Formula; Symmetry; System; Method; Remark; Substitution energy [eV]
Ga3Al5P8; P3m1, no. 156; oxygen substitutional on phosphorus (next to 2 Al and 2 Ga), 1 in every 16 substituted; MACE-MPA-0 (machine-learned potential); -; -1.97
tetragonal SrHfO3; I4/mcm; La substituting for Sr, 1 in 6; PET-OMat-S (machine-learned potential); -; 0.02
tantalum pentoxide; Cmmm, no. 65; niobium substitutional on tantalum, 1 in every 8 substituted; LAK; doubtful: it includes the strain energy of another functional's geometry; 1.49
copper(II) sulfide; P42/mmc, no. 131; lithium substitutional on copper, 1 in every 16 substituted; DFT-PBEsol; -; -1.35
AlVC2; P3m1; W substituting for V (5-fold site), under +2% of biaxial strain in the (0001) plane (on the ordered crystal's own axes), 1 in 8; SevenNet-0 (machine-learned potential); -; 0.39
lanthanum copper oxysulfide; P4/nmm, no. 129; chlorine substitutional on sulfur, 1 in every 8 substituted; SevenNet-0 (machine-learned potential); -; -0.36
Si7C; P-43m, no. 215; boron substitutional on carbon, 1 in every 4 substituted; PET-OMat-S (machine-learned potential); -; -0.73
In2GaAlN4; I-4; Si substituting for Ga, 1 in 4; MACE-MPA-0 (machine-learned potential); -; -1.57